- In5Ga3P8 in C2/m: r2SCAN meta-GGA shear modulus (VRH average) 40.30 GPa, VRH Young's modulus 104.1 GPa, VRH Poisson's ratio 0.291, longitudinal sound velocity vl (polycrystalline) 4.963 km s⁻¹, isotropic aggregate VS 2.693 km s⁻¹, θD from elastic constants 333.7 K
- Rb3TeO3F3 in R3, no. 146: DFT (PBEsol) shear modulus (VRH average) 13.73 GPa, VRH Young's modulus 36.14 GPa, single-crystal elastic constant C11 55.94 GPa, single-crystal elastic constant C12 29.30 GPa, single-crystal elastic constant C13 24.53 GPa
- CO2 in P42/mnm, at 1.5 GPa: rVV10 shear modulus (VRH average) 7.20 GPa, VRH Young's modulus 19.28 GPa, single-crystal elastic constant C11 22.27 GPa, single-crystal elastic constant C12 18.79 GPa, single-crystal elastic constant C13 17.28 GPa; vs expt.: CO2 (solid, Pa-3) at ambient pressure: Young's modulus 13.12 GPa (80 K)
- Zr6C in P-31m, no. 162: MACE-MPA-0 (machine-learned potential) shear modulus (VRH average) 32.32 GPa, VRH Young's modulus 87.14 GPa, single-crystal elastic constant C11 136.9 GPa, single-crystal elastic constant C12 73.78 GPa, single-crystal elastic constant C13 68.11 GPa, single-crystal elastic constant C33 168.1 GPa